Computed values

Q: What does DFT-HSE06 give for HfTa2V3N6 in P-6m2?
A: The E_f is -1.18 eV/atom.

Q: What does DFT-PBEsol give for zinc-blende SiGe in F-43m (+1% biaxial strain in the (110) plane)?
A: The elastic strain energy is 2.420 meV/atom and the average in-plane normal stress (+ tensile, − compressive) is 1.808 GPa.

Q: What does DFT-PBEsol give for Hg2Zn4S3Se3 in P3m1 (+2% uniaxial strain along [0001])?
A: The volume per atom is 22.9 Å3/atom.

Task: estimate the DFT-HSE06 result for CdPb6S7 in I4/mmm.
Answer: min. optical phonon freq. at Γ (imag. as negative) -73.61 cm⁻¹

Q: What does BEEF-vdW give for ZnK2GeO4 in I-4?
A: The volume per atom is 16.2 Å3/atom.

Task: estimate the PET-OMat-S (machine-learned potential) result for Nb4VCrC2N4 in Cm.
Answer: polycrystalline transverse sound velocity 5.002 km s⁻¹ and Debye characteristic temperature from elastic data 757.1 K

Task: estimate the rVV10 result for SnTi2ZrS8 in P2/m ((001) biaxial strain, ε = +0.75%) (remark: without LO-TO splitting).
Answer: maximum zone-center phonon frequency (no LO-TO splitting) 346 cm⁻¹

Task: estimate the DFT-r2SCAN result for BeZnS2 in P-4m2 (+1.5% uniaxial strain along [001]).
Answer: cell parameter a 3.592 Å, c lattice constant 5.263 Å, crystal density 3.388 g/cm3, ⟨dNN⟩ 2.187 Å, d_min(Be–first shell) 2.146 Å and d_max from Be to its first coordination shell 2.146 Å

Q: What does DFT-PBEsol give for Na2CaMgAs2 in P-4m2?
A: The compression modulus is 29 GPa.

Task: estimate the DFT-r2SCAN result for Ru3WTa2 in Amm2.
Answer: crystal density 15.17 g/cm3, ⟨dNN⟩ 2.659 Å, cell parameter a 3.967 Å, lattice constant b 3.929 Å, c lattice constant 11.92 Å and mean Ru-site bond distance (CN = 8) 2.712 Å

Q: What does DFT-r2SCAN give for InAg4Sr in F-43m?
A: The crystal density is 8.184 g/cm3, the ⟨dNN⟩ is 2.987 Å, the cell parameter a is 8.013 Å and the mean Ag-site bond distance (CN = 6) is 2.833 Å.

Task: estimate the r2SCAN+rVV10 result for HfSn2SiO6 in R3 ((0001) biaxial strain, ε = -3%).
Answer: volume per atom 14.6 Å3/atom